Computed values

r2SCAN+U predicts that SrNi2(AsO4)2 in R-3, #148 has an rms thermal displacement of O atoms parallel to c at 298 K of 0.100 angstrom and an O RMS displacement ⊥ c at 298 K of 0.091 angstrom.
r²SCAN predicts that NaNbO2F2 in P21/c, #14 has a clamped-ion dielectric permittivity ε(∞) of 3.22, an ionic permittivity of 11.2, a refractive index of 1.79, a linear birefringence of 0.282, a R (below E_g) of 0.081 and an electronic polarizability of 8.08 Å³ per formula unit.
r2SCAN with spin–orbit coupling gives AgCoS2 in R-3m (remark: The undoped crystal's own electrons and holes change the coefficient by 10 μV/K or more up to 10¹⁹ per cm³ at 600 K and up to 10²⁰ at 900 K, and the second set's often at heavier doping and lower temperature too. Those values, of which some even have their sign reversed, hang on the gap, and on giving electrons and holes the same relaxation time. r2SCAN usually makes a gap too narrow. HSE06 gives these bands a gap of 1.23 eV) an intrinsic electron or hole concentration at 300 K of 8.9e+14 per cm³, an intrinsic electron or hole concentration at 600 K of 7.8e+17 per cm³ and an intrinsic electron or hole concentration at 900 K of 1e+19 per cm³.
r2SCAN+rVV10 predicts that Hf2TiS6 in C2/m has a u_rms(Hf) along a at 298 K of 0.107 angstrom, a square root of the b-axis mean-square displacement of Hf at 298 K of 0.074 angstrom, an rms thermal displacement of Hf atoms parallel to c at 298 K of 0.106 angstrom, a u_rms(Ti) along a at 298 K of 0.167 angstrom, a square root of the b-axis mean-square displacement of Ti at 298 K of 0.125 angstrom and an rms thermal displacement of Ti atoms parallel to c at 298 K of 0.109 angstrom.
r²SCAN predicts that Ba3AlHO4 in Pnma, #62 has a vib. free energy (50 K) of 60 meV per atom, a vib. free energy (100 K) of 57 meV per atom, a vib. free energy (200 K) of 43 meV per atom, a vib. free energy (298 K) of 20 meV per atom, a vib. free energy (600 K) of -85 meV per atom and a vib. free energy (1000 K) of -281 meV per atom.
r²SCAN predicts that GdTa3O9 in C2/m, #12 (remark: without LO-TO splitting) has a highest-frequency Γ mode without LO–TO splitting of 921 1/cm.
r2SCAN with spin–orbit coupling predicts that holes in CuHg2BSe4 in I-4, #82 (remark: The undoped crystal's own electrons and holes change the coefficient by 10 μV/K or more up to 10¹⁹ per cm³ at 300 K, up to 10²⁰ at 600 K and up to 10²⁰ at 900 K, and the second set's often at heavier doping and lower temperature too. Those values, of which some even have their sign reversed, hang on the gap, and on giving electrons and holes the same relaxation time. r2SCAN usually makes a gap too narrow) has a thermopower at 600 K for a doping level of 1e+18 cm⁻³ of -70 uV/K, a thermopower at 600 K for a doping level of 1e+19 cm⁻³ of 37 uV/K, a thermopower at 600 K for a doping level of 1e+20 cm⁻³ of 249 uV/K and a thermopower at 600 K for a doping level of 1e+21 cm⁻³ of 132 uV/K.
HSE06 with spin–orbit coupling gives holes in cubic double perovskite Ba2ZnUO6 a thermopower at 300 K for a doping level of 1e+18 cm⁻³ of 666 uV/K, a thermopower at 300 K for a doping level of 1e+19 cm⁻³ of 468 uV/K, a thermopower at 300 K for a doping level of 1e+20 cm⁻³ of 274 uV/K and a thermopower at 300 K for a doping level of 1e+21 cm⁻³ of 113 uV/K.
HSE06 with spin–orbit coupling gives holes in Sr2CaP2 in Cmc21, #36 a thermopower at 600 K for a doping level of 1e+18 cm⁻³ of 629 uV/K, a thermopower at 600 K for a doping level of 1e+19 cm⁻³ of 431 uV/K, a thermopower at 600 K for a doping level of 1e+20 cm⁻³ of 241 uV/K and a thermopower at 600 K for a doping level of 1e+21 cm⁻³ of 84 uV/K.
r2SCAN with spin–orbit coupling gives Ag2HgSiSe2S2 in C2 (remark: The undoped crystal's own electrons and holes change the coefficient by 10 μV/K or more up to 10¹⁸ per cm³ at 600 K and up to 10¹⁹ at 900 K, and the second set's often at heavier doping and lower temperature too. Those values, of which some even have their sign reversed, hang on the gap, and on giving electrons and holes the same relaxation time. r2SCAN usually makes a gap too narrow. HSE06 gives these bands a gap of 1.25 eV) an intrinsic thermopower at 600 K with a scattering rate proportional to the density of states of -519 uV/K and an intrinsic thermopower at 900 K with a scattering rate proportional to the density of states of -339 uV/K.
r2SCAN+rVV10 gives SrCaMgBi2 in Cmc21 (at 600 K) a size of cubic forces relative to harmonic forces in per cent for classical thermal motion of 27, a four-phonon percentage of the total scattering rate of heat-carrying phonons of 20 and an off-diagonal contribution to lattice thermal conductivity in percent of 13.
HSE predicts that holes in TbCl2F in C2/c, #15 has a maximum PF/τ at 300 K of 19 ×10¹⁰ W/(m K² s), a maximum PF/τ at 600 K of 37 ×10¹⁰ W/(m K² s) and a maximum PF/τ at 900 K of 47 ×10¹⁰ W/(m K² s).